First-principles data

| formula | space group | method | calculated minimum direct energy gap [eV] | observed |
|---|---|---|---|---|
| HfO2 | P42/nmc | LDA | 4.618 | HfO2 (phase not stated): smallest direct gap = 5.9 eV |